Computed values

crystal & symmetry & system & method & remark & result & experimental value \\
\hline
Au2ZnSiSe2S2 & No. 5 & - & HSE06 & doubtful: it relaxed to a cell whose proportions differ from the given one's by over 8% & CBM effective mass 0.24 m_e & - \\
Ag2HgZrTe4 & No. 121 & - & r2SCAN50 & - & computed Eg^dir 3.425 eV & - \\
VGaF6 & R-3 & - & r2SCAN & - & ρ 4.060 g/cm³; ⟨dNN⟩ 1.896 Å; a-axis length 5.003 Å; unit-cell parameter c 13.28 Å; average V-site bond length (6 nearest neighbors) 1.939 Å & - \\
Sr4PN3 & No. 8 & - & HISS & doubtful: it relaxed to a cell whose proportions differ from the given one's by over 8% & computed Eg 0.50 eV & - \\
gamma-H4NBr & P4/nmm & +0.75% uniaxial strain along [100] & HSE06+BSE & - & binding energy of the first direct exciton 0.575 eV; energy of the lowest optically active exciton 5.082 eV; refractive index n at 589 nm with electron-hole interaction 1.862 & unstrained H4NBr (solid, Pm-3m): refractive index = 1.712 (at 589 nm) \\
BaSrZr2O6 & No. 146 & - & r2SCAN & - & highest phonon frequency at q = 0 for the cell used in the calculation 660.6 1/cm; enthalpy of mixing ΔH_mix from the R-3 end members SrZrO3 and BaZrO3 0.668 meV per atom & - \\
CaZnSi2N4 & No. 82 & - & MS1 & - & CBM effective mass 0.33 m_e & - \\
Pt9Al2Sn & No. 164 & - & r2SCAN & - & ΔHf -0.61 eV/atom & - \\
Al2B4As3PSb2 & No. 8 & - & MVS & doubtful & CBM effective mass 0.31 m_e & - \\
RbNa2As & No. 166 & - & SevenNet-0 (machine-learned potential) & doubtful: it relaxed to a cell whose proportions differ from the given one's by over 8% & Voigt–Reuss–Hill shear modulus 8.98 GPa; aggregate Young's modulus Y (VRH) 22.36 GPa; elastic stiffness constant C11 43.58 GPa; elastic stiffness constant C12 11.44 GPa; elastic stiffness constant C13 3.24 GPa; elastic stiffness constant C33 20.31 GPa & - \\
Al7As5Sb2 & No. 119 & - & PET-OMat-S (machine-learned potential) & - & Voigt–Reuss–Hill shear modulus 35.67 GPa; aggregate Young's modulus Y (VRH) 89.64 GPa; elastic stiffness constant C11 115.8 GPa; elastic stiffness constant C12 23.47 GPa; elastic stiffness constant C13 44.87 GPa; elastic stiffness constant C33 93.69 GPa & - \\
Ru2NiAl3 & P4/mmm & - & r2SCAN & - & ΔHf -0.74 eV/atom & - \\
CdHfZn & I4mm & - & PET-OMat-S (machine-learned potential) & - & lowest zone-center optical phonon frequency (negative if imaginary) 87.71 1/cm & - \\
Si7C & P-4m2 & +1% biaxial strain in the (001) plane & M06-SX & doubtful & computed Eg^dir 0.265 eV & - \\
ScGa & Cmcm & - & HSE06 & without LO-TO splitting & highest phonon wavenumber at q = 0 (without LO–TO splitting) 242 1/cm & - \\
In3NPAs & No. 8 & - & r2SCAN & - & a-axis length 13.34 Å; unit-cell parameter b 3.996 Å; unit-cell parameter c 5.617 Å; ρ 5.678 g/cm³; ⟨dNN⟩ 2.321 Å; mean In NN distance 2.209 Å & - \\